Calculated properties

According to rVV10, TiMoSSe3 (space group P3m1) (+1.6% biaxial strain in the (0001) plane, other dimensions held) has a D(E) averaged from about 0.2 eV below to about 0.2 eV above E$_F$ of 0.447 states/eV per atom, a strain energy of 6.306 meV atom⁻¹ and a direction-averaged in-plane stress σ$_{ip}$ (positive for tension) of 2.825 GPa.
According to r2SCAN meta-GGA, Ti$_2$Rh (space group #139) ((100) plane strained biaxially by +1%, remaining dimensions unchanged) has a D(E) averaged from about 0.2 eV below to about 0.2 eV above E$_F$ of 0.453 states/eV per atom, a ⟨v$_F$⟩ of 4.163 10⁵ m/s, a strain energy of 3.769 meV atom⁻¹ and a direction-averaged in-plane stress σ$_{ip}$ (positive for tension) of 3.824 GPa.